Computed values

amorphous In-Zn oxide (In:Zn = 2:1), In atom (neighbours O at 2.05, 2.13, 2.14 and 2.17 Å; H at 1.85 and 2.41 Å; nearest metal Zn at 3.17 Å; 1.85 Å from the defect) at an O vacancy holding two H (charge +1; as two H on metals; the missing O was bonded to 3 In and 1 Zn; nearest metals In at 2.2 Å, In at 2.2 Å, In at 2.5 Å, Zn at 2.6 Å and In at 3.3 Å)
functional: HSE06 on r2SCAN geometries
remark: a learned potential made the glass; the structure isn't a minimum in HSE06; this form is never the stable one in HSE06
s-like net spin within the atom's PAW radius: -0.004 electrons
p-orbital spin population in the atom's PAW sphere: -0.003 electrons
d-orbital spin population in the atom's PAW sphere: 0.007 electrons